DFT (PBEsol) run on tetragonal ScGaAl2N4 in P-42m, No. 111 finished: C13 = 151.6 GPa, C33 = 244.3 GPa, C44 = 109.2 GPa, VRH Poisson's ratio = 0.314, longitudinal acoustic velocity (polycrystalline average) = 8.387 km/s, transverse elastic wave velocity in the polycrystal = 4.371 km/s
DFT-LDA run on YZr2Pt2Rh in I4mm finished: D(E) averaged from about 0.4 eV below to about 0.4 eV above EF = 0.812 states/eV per atom
r2SCAN+SOC run on orthorhombic Y2PtCu in Amm2, No. 38, with the lattice vectors of La2PtCu finished: calculated band gap = 0.00 eV
DFT (PBEsol) run on rhombohedral ordered Si0.25Ge0.75 in R3m, No. 160 finished: calculated direct band gap = 0.409 eV
MACE-MPA-0 (machine-learned potential) run on tetragonal Co2B in I4/mcm, No. 140 finished: E_f = -0.26 eV atom⁻¹
r2SCAN+rVV10 run on rhombohedral Ca2Ag3Au in R-3m, No. 166 finished: E_f = -0.35 eV atom⁻¹
PBEsol+DMFT run on rhombohedral LaFeO3 finished: maximum PM-phase persistent d-shell moment = 4.638 Bohr magnetons, instantaneous d-shell moment (maximum over sites) = 4.671 Bohr magnetons
PBEsol+SOC run on cubic TiMoNiAl in F-43m, No. 216 finished: D(E) averaged from about 0.2 eV below to about 0.2 eV above EF = 1.218 states/eV per atom
DFT-LDA run on trigonal SrBiAsO6 in P312, No. 149 finished: V/N = 13.7 Å³ per atom
r2SCAN+SOC run on TiW2RuN2 in Imm2 finished: V/N = 11.8 Å³ per atom
HSE06 hybrid DFT run on BaMgBiH in P4/nmm finished: calculated direct band gap = 1.573 eV, directionally averaged hole effective mass (harmonic mean) = 0.274 m_e, G_VRH = 21.62 GPa, E_VRH = 52.51 GPa, C11 = 77.71 GPa, C12 = 13.28 GPa
r2SCAN meta-GGA run on orthorhombic MoP2 in Cmc2_1, No. 36, under biaxial strain of +2% in the (100) plane finished: V/N = 15.2 Å³ per atom